- Ta2W3MoN6 in Cm, no. 8, neutral tantalum-on-tungsten antisite defect (Ta_W) (site 3 of 3), 36-atom host supercell: r2SCAN electronic density of states near the Fermi level (within about 0.4 eV) 0.434 states/eV per atom
- BaPtBiO6 in P312, no. 149, sulfur atom occupying an oxygen lattice site (S_O), 1 out of 18: PBEsol electronic density of states near the Fermi level (within about 0.4 eV) 0.582 states/eV per atom
- Pd2Si in P31m, no. 157, indium atom occupying a silicon lattice site (In_Si) (site 2 of 2), 1 out of 9: MN12-SX electronic density of states near the Fermi level (within about 0.4 eV) 0.185 states/eV per atom
- HfNb2Cr2N5 in R3m, no. 160, molybdenum atom occupying a chromium lattice site (Mo_Cr) (site 1 of 2), 1 out of 8: r2SCAN+rVV10 (remark: doubtful: the cells may differ in a second way, such as a distortion that only some of them made, so their differences needn't come from the stated change) electronic density of states near the Fermi level (within about 0.4 eV) 0.312 states/eV per atom, degree of spin polarisation around EF -4.51 %, total spin moment ms of the cell 15.54 μ_B
- 1T-TiSe2 in P-3m1, no. 164, tellurium atom occupying a titanium lattice site (Te_Ti), 1 out of 9: rVV10 electronic density of states near the Fermi level (within about 0.4 eV) 0.382 states/eV per atom
- CaCu4Zn2 in I4/mmm, no. 139: SCAN electronic density of states near the Fermi level (within about 0.4 eV) 0.344 states/eV per atom
- cubic Laves phase YCo2 in Fd-3m: PBEsol electronic density of states near the Fermi level (within about 0.4 eV) 1.257 states/eV per atom, degree of spin polarisation around EF -45.23 %, max. atomic spin moment ms 0.965 μ_B
- Cu3AsS2Se2 in Fmm2, Sb substituting for As, 1 in 4: r2SCAN electronic density of states near the Fermi level (within about 0.4 eV) 0.287 states/eV per atom
- La3GeS2 in P-3m1, no. 164, silicon atom occupying a germanium lattice site (Si_Ge), 1 out of 4: PBEsol electronic density of states near the Fermi level (within about 0.4 eV) 0.566 states/eV per atom
- LaScNi4 in F-43m, no. 216, tantalum atom occupying a scandium lattice site (Ta_Sc), 1 out of 4: r2SCAN electronic density of states near the Fermi level (within about 0.4 eV) 0.768 states/eV per atom
- Zn in R-3m, no. 166, substitutional cadmium impurity (Cd_Zn) (site 1 of 2), Cd doping level: 3.7%: HSE06 (remark: doubtful: the result may owe much to the strain of another method's geometry) electronic density of states near the Fermi level (within about 0.4 eV) 0.184 states/eV per atom
- inverse Heusler Fe2CoGe, lithium atom occupying a germanium lattice site (Li_Ge), 1 out of 8: PBEsol (remark: doubtful: the average over energy may be far from the value at the Fermi level itself, and can even change the other way) electronic density of states near the Fermi level (within about 0.4 eV) 0.673 states/eV per atom, degree of spin polarisation around EF -2.04 %
- RuNiCuAl3 in P3m1, no. 156: LDA electronic density of states near the Fermi level (within about 0.4 eV) 0.457 states/eV per atom
- Ba2SrSn2Sb4 in C2/m, no. 12: HSE06 electronic density of states near the Fermi level (within about 0.4 eV) 0.201 states/eV per atom
- ScSe5 in Cmcm, S substituting for Se (3-fold site), 1 in 30: optB88-vdW (remark: doubtful: the cells may differ in a second way, such as a distortion that only some of them made, so their differences needn't come from the stated change) electronic density of states near the Fermi level (within about 0.4 eV) 0.478 states/eV per atom
- YIn3N4 in Pm-3m, no. 221: r2SCAN (remark: doubtful: the average over energy may be far from the value at the Fermi level itself, and can even change the other way) electronic density of states near the Fermi level (within about 0.4 eV) 0.117 states/eV per atom